{"formula": "gaseous BiHCl2", "xc": "PBE0-D3(BJ)", "Bi-H bond length (central atom to ligand) [Å]": 1.797, "Bi-Cl bond length (central atom to ligand) [Å]": 2.434, "IAO partial charge of the central Bi atom [e]": 0.90, "Bader partial charge on the Bi centre [e]": 1.35}
{"formula": "gaseous BiH2(vinyl)", "xc": "PBE0-D3(BJ)", "Bi-H bond length (central atom to ligand) [Å]": 1.790, "Bi-C bond length (central atom to ligand) [Å]": 2.228, "IAO partial charge of the central Bi atom [e]": 0.44, "Bader partial charge on the Bi centre [e]": 0.91}
{"formula": "gaseous BiH2(iPr)", "xc": "PBE0-D3(BJ)", "Bi-H bond length (central atom to ligand) [Å]": 1.789, "Bi-C bond length (central atom to ligand) [Å]": 2.280, "IAO partial charge of the central Bi atom [e]": 0.38, "Bader partial charge on the Bi centre [e]": 0.83}